1. Al substituting for Ti at the coincidence interface of C54 TiSi2(001) with Ta-terminated WC-type TaN(0001), most stable site, one solute atom per 1.38 nm², matched at 7:19 surface cells, rotated by 4.2°, TaN strained by -1.2% and -1.8%, with a the shortest axis and c the longest: r2SCAN (remark: an idealized interface, with no sites tried inside the TaN; the host has moments that may be an artifact) shortest Al-Si distance from the solute 2.49 Å, shortest Al-Ta distance from the solute 2.68 Å, shortest Al-Ti distance from the solute 2.82 Å, Bader charge of the Al solute 1.23 e, Voronoi volume of the Al solute 16.5 Å³
2. an N dangling bond (backed by three Ga) near the interface of Al2O3 on GaN(0001), 1.1 Å into the GaN from interface 2, the N face, (000-1), of GaN against Al2O3, total charge 0, reaction: among the atoms of N• + H2, a step that breaks N-H and forms N-H: HSE06 (remark: one path at one site in one model; a more direct path may be much lower; the dangling bond's spin starts on another atom; not checked against measurements) energy of the transition state relative to the neutral dangling bond alone and H2 in the gas 0.87 eV
3. gaseous SbOCl2⁻, singlet, anion of: dichlorooxoantimony: ωB97X-D3(BJ) Sb-O distance 1.811 Å, Sb-Cl distance (center to ligand) 2.460 Å, Cl-Sb-Cl angle 94 degrees, Cl-Sb-O angle 103 degrees
4. PtCl2(CO)2* → PtCl2(CO)* + CO* reaction on silicon-terminated PtSi(011) (axes b < a < c): harmonic transition-state theory on rev-vdW-DF2 (remark: this method missed its lab check on barriers; it probably has a faster way to split; only an estimate, as no saddle converged) log10 of the backward rate constant in s⁻¹ (300 °C, per site at unit coverages) 7.4, log10 of the reaction probability per collision from the gas (300 °C) 0.0
5. MgO(100) (clean surface), Cl atom (bonded to Si, and to Mg of the surface; Cl-Si 2.27 Å, Cl-surface Mg 2.55 Å; one of 2 alike) of intact adsorbed Si2Cl6, adsorbed at an areal density of 0.71/nm²: PBEsol ΔSCF on r²SCAN+rVV10 geometries (remark: its lab check passed, but had no case like this; a bond of the surface opens) core-level Cl 2p3/2 binding energy (from the vacuum level of the adsorbate-free surface, calibrated to one measured line) 203.36 eV
6. Si (silicon) (Fd$\bar{3}$m), ordered alloy formed by replacing 1 out of every 16 Si atoms with Se, electrically neutral F$\bar{4}$3m cell of Si$_{15}$Se, tensile test along [111], fully relaxed apart from the imposed strain: r2SCAN transverse strain (along [1-10], at 1% tensile strain) -0.3 %, transverse strain (along [1-10], at 2.5% tensile strain) -0.7 %, transverse strain (along [1-10], at 3.1% tensile strain) -0.8 %, transverse strain (along [1-10], at 3.8% tensile strain) -0.9 %, transverse strain (along [1-10], at 4.1% tensile strain) -1.0 %
7. Bi at the coincidence interface of Cu(111) with Al-terminated α-Al2O3(0001), one solute atom per 0.72 nm², matched at 13:4 surface cells, rotated by 13.9°, Al2O3 strained by -4.2% and -4.2%: r2SCAN (remark: not checked against measurements; an idealized interface, with no sites tried inside the Al2O3; the cell's two interfaces act on each other across the thin layer; the fracture surfaces are metastable) free-surface segregation energy from a substitutional site in bulk Cu (negative if bound) (solute on the Cu fracture surface) -3.50 eV
8. the reaction OOH* → O2* + H* on Rh(111): RPBE//rev-vdW-DF2 (remark: a bond is so stretched that an adsorbate may be little more than its pieces; the barrier may be far too high, as the path may not begin at the reactant's lowest pose; only an estimate, as no saddle converged) activation barrier from the adsorbed reactant 0.58 eV
9. the aqueous cleavage of the B-N bond of B(OH)2-NHBH2 (a cluster model of boron nitride) by water (helped by H3PO4), 3 further explicit waters, etchant at 1 mol/L, associative path: ωB97M-V/SMD//B3LYP-D4 (remark: this method missed its lab check) electronic energy of the reactant complex relative to the separated reactants -33.7 kJ/mol, electronic energy of the first transition state relative to the separated reactants (B-O forms) 2.1 kJ/mol, electronic energy of the first intermediate relative to the separated reactants (adduct) -6.9 kJ/mol, electronic energy of the second transition state relative to the separated reactants (2 H transfers) 44.9 kJ/mol, electronic energy of the second intermediate relative to the separated reactants (adduct) 0.7 kJ/mol, electronic energy of the third transition state relative to the separated reactants (B-N breaks) 1.2 kJ/mol
10. a-Ga$_{2}$O$_{3}$, O atom (bonded to 3 Ga; 3.00 Å from the defect) at an O vacancy holding one H (charge +1; as H on metal; the missing O was bonded to 3 Ga; nearest metals Ga at 1.8 Å, Ga at 2.0 Å, Ga at 2.9 Å, Ga at 3.0 Å and Ga at 3.4 Å): r2SCAN (remark: not checked against measurements; a learned potential made the glass; without the cell's charged background, about 0.2 eV higher per unit of positive charge; with the core hole its sign may differ) initial-state O 1s binding-energy shift (relative to its element's mean in the defect-free film) 0.02 eV, initial-state O 1s binding-energy shift (relative to the same atom without the defect) 0.12 eV
11. amorphous Ga-Zn oxide (Ga:Zn = 1:5), H atom (neighbours Zn at 1.62 Å (which has 3 O), Zn at 1.75 Å (3 O), Zn at 2.23 Å (4 O); nearest O at 2.64 and 2.73 Å) at interstitial H (charge -1; as H on metal; nearest metals Zn at 1.6 Å, Zn at 1.7 Å, Zn at 2.2 Å, Zn at 2.8 Å and Zn at 3.2 Å): LAK on r²SCAN geometries (remark: such values missed their lab check, which had only other elements; a learned potential made the glass; usually not the lowest form at this charge; includes a lasting rearrangement of the glass) quadrupole coupling C_Q of ²H 0.074 MHz, field-gradient asymmetry η 0.32
12. one Li atom on a suspended graphene membrane with a four-atom pore made by removing one C and the three atoms bonded to it, as adsorbed: r²SCAN+rVV10 (remark: this method missed its lab check) distance from the sheet's mid-plane 0.85 Å
13. SiC (silicon carbide) (P6$_{3}$mc), knocked-on silicon atom, primary knock-on atom with 4 bonds to C on one of the crystallographically distinct 4H sites, supercell of 192 atoms at 0 K, launched in the [0.83 -1 0.17 -0.06] direction, 51° from head-on to a bonded atom, along a line missing the carbon atom 3.6 Å ahead by 0.6 Å: r²SCAN molecular dynamics (remark: not checked against measurements; from the kinematics of one head-on collision with a free atom) minimum Xe ion energy to give the threshold recoil (for any lasting damage) 84.6 eV, minimum electron energy to give the threshold recoil (for any lasting damage) 439 keV
14. reaction CoHCl* + H* → CoCl* + H$_{2}$* on the Co(0001) surface: harmonic transition-state theory on r²SCAN+rVV10//rev-vdW-DF2 (remark: the same calculation in rev-vdW-DF2 missed its lab check on barriers; only an estimate, as no saddle converged) log10 of the forward rate constant in s⁻¹ (200 °C, per site at unit coverages) 2.7, log10 of the forward rate constant in s⁻¹ (300 °C, per site at unit coverages) 4.8, log10 of the forward rate constant in s⁻¹ (400 °C, per site at unit coverages) 6.2, log10 of the backward rate constant in s⁻¹ (300 °C, per site at unit coverages) 9.8
15. bare Ru(0001), C atom (bonded to 2 H, O and C; one of 4 alike) of intact adsorbed Si(OEt)4, coverage 0.99 per nm²: RPBE ΔSCF on r²SCAN+rVV10 geometries (remark: its lab check passed, but had no case like this; the hole is probably overscreened in this small cell) core-level C 1s binding energy (from the Fermi level, calibrated to one measured line) 286.73 eV
16. a-Si$_{3}$N$_{4}$ with an areal density of 4.3 per nm² for NH$_{2}$ and 4.3 per nm² for NH, reaction Hf(NEtMe)4 → HfC12H32N4* (in which the surface's N-Si bond parts; Hf(NEtMe)4 = tetrakis(ethylmethylamido)hafnium), lateral cell area 2.33 nm², under 10 Pa of gas: transition-state theory on HSE06-D3(BJ)//r²SCAN+rVV10 (remark: r2SCAN+rVV10 missed its lab check on sticking probabilities; its edge-sharing tetrahedra may be unusually reactive; one patch of a glass that a learned potential made; other bonds change too; the slab has a lower form; with estimated vibrations) log10 of the rate constant of the reaction from the adsorbed state in s⁻¹ (250 °C) -1.3
17. amorphous Ga-Zn oxide (Ga:Zn = 2:1), Ga atom (bonded to 4 O; 3.87 Å from the defect) at interstitial H (charge -1; as a hydroxyl; nearest metals Ga at 2.5 Å, Ga at 2.5 Å, Zn at 2.9 Å, Ga at 3.0 Å and Ga at 3.2 Å): LAK on r²SCAN geometries (remark: such values missed their lab check; a learned potential made the glass; metals trap two of the electrons, and in HSE06 such forms are almost never as stable as charge +1; includes a lasting rearrangement of the glass) quadrupole coupling C_Q of ⁷¹Ga 16.2 MHz
18. thermal AB-cycle ALD of NbSi$_{2}$ (A = Nb(CH$_{3}$O)$_{5}$, B = SiH$_{4}$) on Si-terminated NbSi$_{2}$(10$\bar{1}$2), doses: 10 Pa for 2 s then 100 Pa for 10 s, with 5 s purges: a mean-field microkinetic model on rev-vdW-DF2 (worse than guessing on published processes) (remark: this model missed its lab check; growth from the precursor alone may be false; the model has no sink for the precursor's carbon, so any that stays limits growth; saturation is unsure, as dense layers rebuild the surface; unlimited, CVD-like growth from an endless supply of gas, with solid C favoured; not yet steady) net Nb growth per cycle (400 °C) 0.25 atoms/nm², net Si growth per cycle (400 °C) 0.49 atoms/nm²
19. reaction Ag(PH$_{3}$)(g) → Ag(g) + PH$_{3}$(g): B2GP-PLYP-D3(BJ)//ωB97X-D3(BJ) (remark: not checked against measurements) bond dissociation energy at 0 K 0.22 eV
20. H at an interstitial site in amorphous InGaZnO$_{4}$ formed by cooling at 270 K/ps, realization no. 5 of the 168-atom cell: DD-PBE0 + transition-state theory with r²SCAN prefactors (remark: a learned potential made the glass; the activation energy is too high, to judge by measurements; the highest saddle's energy is only estimated) activation energy of the defect's diffusivity (charge +1, 100 to 400 °C) 0.99 eV, log10 of the diffusivity's Arrhenius prefactor in cm²/s (charge +1, 100 to 400 °C) -1.6
21. single gas-phase pair of neutral Se and In atoms, lowest-lying state found, unrestricted orbitals: scalar-relativistic r²SCAN (remark: the basis may hold a barely bound electron too tightly; spin-contaminated, so the true ground state's may differ) net number of unpaired spins (0.4 Å apart) 1
22. Al-substituting Ru at the [001] symmetric tilt Σ5 (210) grain boundary in CsCl-type RuAl, interface area per antisite atom A = 1.19 nm²: r2SCAN (remark: not checked against measurements; the host has moments that may be an artifact) Rice-Wang change in the work of separation per antisite atom (negative if embrittling) (antisite atom at its most stable site on either fracture surface) 0.53 eV, change in the work of separation per area (antisite atom at its most stable site on either fracture surface) 0.07 J/m², free-surface segregation energy from a substitutional site in bulk RuAl (negative if bound) (antisite atom at its most stable site on either fracture surface) 0.00 eV
23. the gas-phase reaction SiH3(NMe2) + NH3 → SiH3(NH2) + HNMe2: ωB97M(2)//PBE0-D3(BJ) (remark: not checked against measurements) reaction enthalpy at 298 K 4.4 kJ/mol
24. phosphosilicate glass with one P to eight Si (modelled as Si32P4O74), reaction Si-O + NH3 → Si-NH2 + H-O of one molecule with one Si-O bond, at one 1.65 Å bond picked for a low transition state, with the attacked Si bonded to 4 O, and the leaving O to 1 P and 1 Si at an angle of 153° to the bond: r²SCAN+rVV10 (remark: not checked against measurements; the glass is a bond-switching model) energy of the molecule beside the bond before it reacts (relative to the free gas and the empty glass) -0.61 eV